{"formula": "amorphous SiO2 surface bearing 4.1 OH groups per nm²", "case": "reaction O-H* + HfCl4 → O-HfCl3* + HCl at a full inhibitor layer of acetic acid (bound by AcOH + OH* → C2H3O2* + H2O; 3.4 per nm²), in-plane cell area 1.45 nm², pressure of the gas 10 Pa", "xc": "transition-state theory on rev-vdW-DF2//r2SCAN+rVV10", "remark": "not checked against measurements; one patch of a glass that a learned potential made; the slab has a lower form; with estimated vibrations", "Arrhenius activation energy for reaction from the adsorbed state (250 °C) [eV]": 1.17, "decadic logarithm of the rate coefficient in s⁻¹ for reaction out of the adsorbed state at 250 °C": 1.8, "log10 of the reaction probability at 250 °C": -5.3}
{"formula": "bare Co(0001) slab", "case": "reaction Ru(tmm)(CO)3 → C7H5O3Ru* + H* (by C-H scission; Ru(tmm)(CO)3 = tricarbonyl(trimethylenemethane)ruthenium) at a full inhibitor layer of acetylacetone (enol) (bound by Hacac → C5H7O2* + ½ H2; 2.7 per nm²), in-plane cell area 1.47 nm², pressure of the gas 10 Pa", "xc": "transition-state theory on r2SCAN+rVV10", "remark": "not checked against measurements; an unconfirmed saddle; the inhibitors move aside, over an unknown barrier; the top may be a constrained point on the way into the layer; with estimated vibrations", "Arrhenius activation energy for reaction from the adsorbed state (250 °C) [eV]": 1.85, "log10 of the prefactor of the reaction from the adsorbed state in s⁻¹ at 250 °C": 12.2, "decadic logarithm of the rate coefficient in s⁻¹ for reaction out of the adsorbed state at 250 °C": -5.6, "log10 of the reverse rate constant in s⁻¹ at 250 °C": 10.1, "log10 of the reaction probability at 250 °C": -19.0}
{"formula": "hydroxylated m-HfO2(-111) (2.3 terminal OH/nm², 2.3 bridging OH/nm²)", "case": "reaction O-H* + Hf(NMe2)4 → O-Hf(NMe2)3* + HNMe2 (Hf(NMe2)4 = tetrakis(dimethylamido)hafnium), in-plane cell area 1.31 nm², pressure of the gas 10 Pa", "xc": "transition-state theory on rev-vdW-DF2//r2SCAN+rVV10", "remark": "this method missed its lab check on sticking probabilities", "Arrhenius activation energy for reaction from the adsorbed state (250 °C) [eV]": 0.22, "decadic logarithm of the rate coefficient in s⁻¹ for reaction out of the adsorbed state at 250 °C": 10.6, "log10 of the reverse rate constant in s⁻¹ at 250 °C": 10.8, "log10 of the reaction probability at 250 °C": 0.0}
{"formula": "bare Ru(0001) slab", "case": "reaction Ru(tmm)(CO)3 → C7H5O3Ru* + H* (by C-H scission; Ru(tmm)(CO)3 = tricarbonyl(trimethylenemethane)ruthenium) at a full inhibitor layer of 3-hexyne (bound by hexyne → C6H9* + ½ H2; 3.2 per nm²), in-plane cell area 1.57 nm², pressure of the gas 10 Pa", "xc": "transition-state theory on r2SCAN+rVV10", "remark": "not checked against measurements; the inhibitors move aside, over an unknown barrier; with estimated vibrations", "Arrhenius activation energy for reaction from the adsorbed state (250 °C) [eV]": 1.76, "log10 of the prefactor of the reaction from the adsorbed state in s⁻¹ at 250 °C": 12.5, "decadic logarithm of the rate coefficient in s⁻¹ for reaction out of the adsorbed state at 250 °C": -4.5, "log10 of the reverse rate constant in s⁻¹ at 250 °C": 4.2, "log10 of the reaction probability at 250 °C": -18.8}
{"formula": "amorphous Si3N4 with 4.3 NH2 and 4.3 NH per nm²", "case": "reaction N-H* + HfCl4 → N-HfCl3* + HCl at a full inhibitor layer of 1,2,4-triazole (bound by triazole + NH2* → C2H2N3* + NH3; 3.4 per nm²), 1.16 nm² cell, gas at 10 Pa", "xc": "transition-state theory on optB88-vdW//r2SCAN+rVV10", "remark": "not checked against measurements; its edge-sharing tetrahedra may be unusually reactive; one patch of a glass that a learned potential made; the slab has a lower form; with estimated vibrations", "Arrhenius activation energy for reaction from the adsorbed state (250 °C) [eV]": 1.93, "decadic logarithm of the rate coefficient in s⁻¹ for reaction out of the adsorbed state at 250 °C": -5.5, "log10 of the reverse rate constant in s⁻¹ at 250 °C": 8.1, "Arrhenius activation energy for product desorption into the gas phase at 250 °C [eV]": 0.34, "log10 of the desorption rate constant of the gaseous product in s⁻¹ at 250 °C": 12.5, "log10 of the reaction probability at 250 °C": -8.8}
{"formula": "amorphous TiO2 surface bearing 4.1 OH groups per nm²", "case": "reaction O-H* + TiCl4 → O-TiCl3* + HCl at a full inhibitor layer of butanethiol (bound by BuSH + OH* → C4H9S* + H2O; 2.7 per nm²), in-plane cell area 1.46 nm², pressure of the gas 10 Pa", "xc": "transition-state theory on HSE06-D3(BJ)//r2SCAN+rVV10", "remark": "not checked against measurements; an unconfirmed saddle; one patch of a glass that a learned potential made; with estimated vibrations", "Arrhenius activation energy for reaction from the adsorbed state (250 °C) [eV]": 0.94, "decadic logarithm of the rate coefficient in s⁻¹ for reaction out of the adsorbed state at 250 °C": 4.0, "log10 of the reverse rate constant in s⁻¹ at 250 °C": 12.8, "log10 of the reaction probability at 250 °C": 0.0}
{"formula": "bare Cu(111) slab", "case": "reaction [C4H10N]* + Hf(NMe2)4 → NMe2* + [C4H10N]Hf(NMe2)3 (Hf(NMe2)4 = tetrakis(dimethylamido)hafnium) at a full inhibitor layer of butylamine (bound by BuNH2 → C4H10N* + ½ H2; 6.1 per nm²), less one molecule per cell,, in-plane cell area 1.48 nm², pressure of the gas 10 Pa", "xc": "transition-state theory on r2SCAN+rVV10", "remark": "not checked against measurements; a higher saddle may lie on the way; an inhibitor lifts off the surface, over an unknown barrier; from a constrained structure, not a true saddle; includes a rearrangement of the surface; the top may be a constrained point on the way into the layer; with estimated vibrations", "Arrhenius activation energy for reaction from the adsorbed state (250 °C) [eV]": 1.93, "log10 of the prefactor of the reaction from the adsorbed state in s⁻¹ at 250 °C": 9.9, "decadic logarithm of the rate coefficient in s⁻¹ for reaction out of the adsorbed state at 250 °C": -8.6, "log10 of the reverse rate constant in s⁻¹ at 250 °C": 7.1, "log10 of the reaction probability at 250 °C": -22.7}
{"formula": "amorphous Ta2O5 surface bearing 4.7 OH groups per nm²", "case": "reaction O-H* + Mo(PhEt)2 → O-Mo(PhEt)(PhEt·H)* (Mo(PhEt)2 = bis(ethylbenzene)molybdenum), in-plane cell area 1.27 nm², pressure of the gas 10 Pa", "xc": "transition-state theory on rev-vdW-DF2//r2SCAN+rVV10", "remark": "this method missed its lab check on sticking probabilities; a lower path may exist; crowded by its periodic images; one patch of a glass that a learned potential made; the slab has a lower form", "Arrhenius activation energy for reaction from the adsorbed state (250 °C) [eV]": 1.17, "decadic logarithm of the rate coefficient in s⁻¹ for reaction out of the adsorbed state at 250 °C": 1.2, "lg(r_f / s⁻¹) per site, reverse reaction excluded, T = 250 °C": -3.0}
{"formula": "hydroxylated monoclinic ZrO2(-111) with 4.5 bridging OH nm⁻²", "case": "reaction O-H* + Ru(tmm)(CO)3 → O-Ru(CO)3(tmm·H)* (Ru(tmm)(CO)3 = tricarbonyl(trimethylenemethane)ruthenium) at a full inhibitor layer of trimethoxy(propyl)silane (bound by Si(nPr)(OMe)3 + H* → SiC5H13O2* + CH4O; 2.3 per nm²), less one molecule per cell,, in-plane cell area 1.33 nm², pressure of the gas 10 Pa", "xc": "transition-state theory on HSE06-D3(BJ)//r2SCAN+rVV10", "remark": "not checked against measurements; from a constrained structure, not a true saddle; the true top may be higher; with estimated vibrations", "Arrhenius activation energy for reaction from the adsorbed state (250 °C) [eV]": 1.25, "decadic logarithm of the rate coefficient in s⁻¹ for reaction out of the adsorbed state at 250 °C": 0.5, "log10 of the reverse rate constant in s⁻¹ at 250 °C": 8.8, "lg(r_f / s⁻¹) per site, reverse reaction excluded, T = 250 °C": -1.4}
{"formula": "bare Mo(110) slab", "case": "reaction MoCl5 → MoCl4* + Cl* at a full inhibitor layer of pyrrole (bound by pyrrole → C4H4N* + ½ H2; 4.6 per nm²), in-plane cell area 1.54 nm², pressure of the gas 10 Pa", "xc": "transition-state theory on optB88-vdW//r2SCAN+rVV10", "remark": "not checked against measurements; each molecule is taken to wait as the bound ion; from a constrained structure, not a true saddle; the adsorbed precursor is ionized, so this holds only at about one per cell; the inhibitors move aside, over an unknown barrier; the top may be a constrained point on the way into the layer; with estimated vibrations", "Arrhenius activation energy for reaction from the adsorbed state (400 °C) [eV]": 1.71, "decadic logarithm of the rate coefficient in s⁻¹ for reaction out of the adsorbed state at 400 °C": -0.5, "lg(r_f / s⁻¹) per site, reverse reaction excluded, T = 400 °C": -0.5}
{"formula": "bare W(110) slab", "case": "reaction HfCp2Me2 → Hf(C5H5)2Me* + Me* (HfCp2Me2 = bis(cyclopentadienyl)dimethylhafnium) at a full inhibitor layer of butanal (bound by butanal → C4H7O* + ½ H2; 4.0 per nm²), in-plane cell area 1.48 nm², pressure of the gas 10 Pa", "xc": "transition-state theory on rev-vdW-DF2//r2SCAN+rVV10", "remark": "not checked against measurements; from a constrained structure, not a true saddle; other bonds change too; the inhibitors move aside, over an unknown barrier; the top may be a constrained point on the way into the layer; with estimated vibrations", "Arrhenius activation energy for reaction from the adsorbed state (250 °C) [eV]": 0.33, "decadic logarithm of the rate coefficient in s⁻¹ for reaction out of the adsorbed state at 250 °C": 8.8, "log10 of the reaction probability at 250 °C": -5.9}
{"formula": "amorphous InGaZnO4 surface bearing 6.9 OH groups per nm²", "case": "reaction [C4H9S]* + Ru(EtCp)2 → EtCp* + [C4H9S]Ru(EtCp) (Ru(EtCp)2 = bis(ethylcyclopentadienyl)ruthenium) at a full inhibitor layer of butanethiol (bound by BuSH + OH* → C4H9S* + H2O; 5.2 per nm²), in-plane cell area 1.16 nm², pressure of the gas 10 Pa", "xc": "transition-state theory on HSE06-D3(BJ)//r2SCAN+rVV10", "remark": "not checked against measurements; from a constrained structure, not a true saddle; one patch of a glass that a learned potential made; the slab has a lower form; with estimated vibrations", "Arrhenius activation energy for reaction from the adsorbed state (250 °C) [eV]": 3.91, "decadic logarithm of the rate coefficient in s⁻¹ for reaction out of the adsorbed state at 250 °C": -25.0, "log10 of the reaction probability at 250 °C": -37.4}
{"formula": "Si(110) slab with one H adsorbed on each Si atom of the top layer", "case": "reaction Si-H* + SiMe3(NMe2) → Si-SiMe3* + HNMe2 (SiMe3(NMe2) = (dimethylamino)trimethylsilane), in-plane cell area 1.25 nm², pressure of the gas 10 Pa", "xc": "transition-state theory on optB88-vdW//r2SCAN+rVV10", "remark": "r2SCAN+rVV10 missed its lab check on sticking probabilities; a higher saddle may lie on the way; the saddle covers only part of the step", "Arrhenius activation energy for reaction from the adsorbed state (250 °C) [eV]": 1.80, "decadic logarithm of the rate coefficient in s⁻¹ for reaction out of the adsorbed state at 250 °C": -7.3, "log10 of the reverse rate constant in s⁻¹ at 250 °C": -1.9, "log10 of the reaction probability at 250 °C": -19.3}
{"formula": "TiN(111) with a full monolayer of O at the next-layer N lattice sites and 1/3 ML H bonded to O", "case": "reaction O-H* + SiMe2(NMe2)2 → O-SiMe2(NMe2)* + HNMe2 (SiMe2(NMe2)2 = bis(dimethylamino)dimethylsilane), in-plane cell area 0.93 nm², pressure of the gas 10 Pa", "xc": "transition-state theory on rev-vdW-DF2//r2SCAN+rVV10", "remark": "this method missed its lab check on sticking probabilities; from a constrained structure, not a true saddle; with estimated vibrations", "Arrhenius activation energy for reaction from the adsorbed state (250 °C) [eV]": 1.53, "decadic logarithm of the rate coefficient in s⁻¹ for reaction out of the adsorbed state at 250 °C": -1.5, "log10 of the reaction probability at 250 °C": -10.5}
{"formula": "a-Al2O3 (OH coverage 7.2 nm⁻²) after O-H(surf) + Ru(PhEt)(Et-chd)(g) → O-Ru(PhEt)(Et-chd·H)(surf)", "case": "reaction Ru(PhEt)(Et-chd·H)* + H2 → Ru(Et-chd·H)(H2)* + PhEt (with further changes of bonds), in-plane cell area 1.11 nm², pressure of the gas 10 Pa", "xc": "transition-state theory on optB88-vdW//r2SCAN+rVV10", "remark": "not checked against measurements; a higher saddle may lie on the way; a lower path may exist; one patch of a glass that a learned potential made; the slab has a lower form", "Arrhenius activation energy for reaction from the adsorbed state (250 °C) [eV]": 0.29, "decadic logarithm of the rate coefficient in s⁻¹ for reaction out of the adsorbed state at 250 °C": 8.9, "log10 of the reaction probability at 250 °C": -3.4}
{"formula": "buckled-dimer p(2×2) phase of the clean (100) face of germanium", "case": "reaction GeH4 → GeH3* + H*, in-plane cell area 1.28 nm², pressure of the gas 10 Pa", "xc": "transition-state theory on HSE06-D3(BJ)//r2SCAN+rVV10", "remark": "r2SCAN+rVV10 missed its lab check on sticking probabilities; a lower path may exist", "Arrhenius activation energy for reaction from the adsorbed state (250 °C) [eV]": 0.68, "decadic logarithm of the rate coefficient in s⁻¹ for reaction out of the adsorbed state at 250 °C": 5.6, "log10 of the reverse rate constant in s⁻¹ at 250 °C": -3.9, "lg(r_f / s⁻¹) per site, reverse reaction excluded, T = 250 °C": -0.5}